Computed values

[PBE0] orthorhombic perovskite barium titanate, Cl atom occupying an O lattice site (Cl_O) (next to 2 Ti), 8.33% Cl doping (remark: doubtful): M_tot per cell = 0.500 μ_B, maximum site-projected spin moment = 0.171 μ_B
[PBE+D3(BJ)] 1T-tantalum disulfide, sheet, 1 ML: formation energy from the elements = -1.03 eV atom⁻¹
[DFT (PBE)] intermetallic Ti4Mo2AlSn (R-3m, No. 166): density of electronic states g(E) within roughly 0.4 eV on either side of the Fermi level = 0.639 states/eV per atom
[DFT (PBEsol)] (010)-oriented MgCd2C3N6 surface (C2/m, No. 12), film thickness 5.2 Å: calculated band-gap energy = 2.28 eV
[DFT (PBEsol)] (001)-oriented rocksalt silver chloride surface (Fm-3m, No. 225), film thickness 5.4 Å: E_vac − E_CBM = 4.45 eV [lab value: AgCl (Fm-3m): electron affinity 3 eV]
[r2SCAN meta-GGA] W2Te3S, sheet: calculated band-gap energy = 1.17 eV
[DFT-LDA] niobium molybdenum sulfide (NbMo3S8) (Imm2, No. 44), N atom occupying a S lattice site (N_S) (site 4 of 4), 12.5% N doping (remark: doubtful: the average over energy may be far from the value at the Fermi level itself, and can even change the other way): density of electronic states g(E) within roughly 0.4 eV on either side of the Fermi level = 0.257 states/eV per atom
[MACE-MPA-0 (machine-learned potential)] CoNiCu (Imm2), (110) surface, 10.1 Å film: surface energy γ = 1.68 J/m2
[PBE+D3(BJ)] Fe2AsI (P4mm, No. 99): density of electronic states g(E) within roughly 0.2 eV on either side of the Fermi level = 0.566 states/eV per atom, average Fermi velocity = 3.129 10⁵ m/s, spin polarization P close to the Fermi level = -6.69 %, maximum site-projected spin moment = 2.252 μ_B
[DFT (PBEsol)] cadmium zinc telluride (Cd2ZnTe3) (Cc, No. 9): average distance from Cd to its 4 nearest neighbors = 2.805 Å
[DFT-LDA] CuInSe2 (R3m): density of electronic states g(E) within roughly 0.2 eV on either side of the Fermi level = 0.136 states/eV per atom
[WC] FeCo2Ni (I-4m2), (100) surface, 7.0 Å film: calculated band-gap energy = 0.00 eV
[DFT (PBE)] AgCuBr2 (R3m): C13 = 29.62 GPa, C33 = 57.01 GPa, C44 = 3.18 GPa, Poisson's ratio νH in the Hill approximation = 0.431, longitudinal sound speed in the polycrystalline material = 2.816 km s⁻¹, polycrystalline shear wave velocity = 0.978 km s⁻¹
[r2SCAN meta-GGA] SrSbBi (P4/nmm): calculated band-gap energy = 0.00 eV
[DFT (PBE)] Cd3HgS2Se2 (Cm, No. 8): polycrystalline shear wave velocity = 1.653 km s⁻¹, Debye temperature from elastic constants = 182.1 K
[PBE+D3(BJ)] In2AlAs3 (Imm2), (100) surface, 4.2 Å film: E_vac − E_VBM = 5.23 eV
[HSEsol] (110)-oriented aluminum arsenide surface, film thickness 6.1 Å: calculated smallest direct gap = 1.183 eV [lab value: bulk AlAs (F-43m): smallest direct gap 3.02 eV (300 K)]
[DFT (PBEsol)] (11-20)-oriented Ga3PAsSb surface (P3m1, No. 156), film thickness 4.1 Å: E_vac − E_CBM = 3.75 eV
[vdW-DF-cx] cadmium chloride (R-3m, No. 166), sheet, thickness of 4 layers: electron effective mass m* = 0.38 m_0
[DFT-LDA] potassium hexahydridoplatinate (Fm-3m, No. 225), neutral missing K atom (v_K), 36-atom cell, μi = μi(pure element) (remark: doubtful: it includes the strain energy of another functional's geometry): formation enthalpy = 4.82 eV
[DFT (PBEsol)] Al4N3P (P3m1), C substituting for N (site 3 of 3), 8.33% C: lattice constant a = 3.256 Å, lattice parameter c = 10.88 Å, doped-site bond distance d_avg, averaged over the 4 nearest neighbours = 1.951 Å, change in average atomic volume = -0.024 %
[r2SCAN meta-GGA] (001)-oriented GeSi3 surface (C2/m, No. 12), H-passivated thin film, t = 6.7 Å (remark: doubtful: it includes the strain energy of another functional's geometry): surface energy referenced to the bulk and molecular H2 = 0.499 J/m2
[DFT (PBE)] NiSe (R3m), (11-20) surface, 14.8 Å film: work function Φ = 4.89 eV
[DFT (PBEsol)] RhO2 (P42/mnm), (110) surface, 12.7 Å film: surface energy γ = 1.40 J/m2
[DFT (PBEsol)] V5B2Si T2 phase, Nb atom occupying a vanadium lattice site (Nb_V) (14-fold site), 10% Nb doping: density of electronic states g(E) within roughly 0.4 eV on either side of the Fermi level = 0.499 states/eV per atom
[DFT (PBEsol)] 4H-zinc sulfide (P6_3mc, No. 186), Ga atom occupying a Zn lattice site (Ga_Zn) (site 1 of 2), site fraction 1/16 (remark: doubtful: the moment doesn't fit the electron count, so bands are partly filled on this k-mesh): M_tot per cell = 0.667 μ_B, maximum site-projected spin moment = 0.138 μ_B
[DFT-LDA] In (I4/mmm): density of electronic states g(E) within roughly 0.4 eV on either side of the Fermi level = 0.405 states/eV per atom
[WC] InGa2PAs2 (P3m1), Se substituting for As (next to 1 Ga and 3 In), 25% Se (remark: doubtful): M_tot per cell = 0.000 μ_B, maximum site-projected spin moment = 0.000 μ_B
[HSEsol] lanthanum copper indium oxide (LaCu2InO4) (C2/m, No. 12), N atom occupying an O lattice site (N_O) (2-fold site), +2% biaxial strain in the (001) plane (indexed on the ordered cell), 25% N doping (remark: doubtful): calculated largest gap near EF = 1.326 eV
[PBE+D3(BJ)] antimony phosphide (Aem2, No. 39), sheet, 1 ML: calculated smallest direct gap = 0.580 eV
[DFT (PBE)] scandium tantalum niobium oxide (Sc2TaNbO8) (C2, No. 5): formation energy from the elements = -3.08 eV atom⁻¹
[HSEsol] (11-20)-oriented BAlAsSb surface (R3m, No. 160), film thickness 3.8 Å: E_vac − E_CBM = 3.82 eV